a bilayer of MoSSe (Se-Mo-S from the bottom) on MoSe2 sliding from AbA BaB to AbA CbC stacking, sites lettered from the bottom, anions in capitals, strained to a common lattice
functional: LDA
remark: not checked against measurements
maximum interlayer shear stress for sliding out of AbA BaB stacking: 875 MPa

bilayer of H-WSTe (S-W-Te from the bottom) on MoSe2 sliding from AbA BaB to AbA CbC stacking, registry given bottom first, anions in caps, strained to a shared lattice constant a
functional: LDA
remark: not checked against measurements
maximum interlayer shear stress for sliding out of AbA BaB stacking: 607 MPa